tetragonal SrLa2Ta2N6 (I4/mmm) by DFT (r2SCAN) → bulk elastic modulus 141 GPa
CaFe2O4-type SrY2O4 by DD-RSH-CAM with spin-orbit coupling → theoretical difference between the lowest direct and fundamental band gaps (E_dir − E_g) in DD-RSH-CAM 0.00 eV
alpha-quartz SiO2 (P3221), Ga on Si's site by r²SCAN, against HSE06's band edges → acceptor energy level E_A measured from the top of the valence band 2.59 eV, depth ΔE of the deepest defect level from the closer of E_c and E_v 2.59 eV, defect-related photoluminescence (PL) peak energy 3.75 eV, classical capture barrier 2.45 eV
monoclinic Cu2InO4 (C2/m), neutral vacancy on the O sublattice, O-rich conditions by DFT (r2SCAN) → E_f 0.73 eV
rhombohedral Ba4HfO6 (R-3c) by r²SCANh → ΔH_f -3.13 eV/atom
RbAu3Se2 (P-3m1) by G0W0 from r²SCAN (with r²SCAN's spin-orbit coupling added) → theoretical lowest direct G₀W₀ quasiparticle gap including SOC 2.60 eV, theoretical E_g,dir − E_g (G0W0+SOC) 0.54 eV
tetragonal Li2BaBi2 (I4/mmm) by DFT (r2SCAN) → shear modulus G 21 GPa, modulus of elasticity 51 GPa
MnCo4Ge6 (I-42m), dilute Sn solute by DFT (r2SCAN) → solution enthalpy ΔH_sol of tin 0.31 eV, enthalpy of solution of Sn at saturation 0.31 eV, relaxation volume of the Sn solute 5.5 Å^3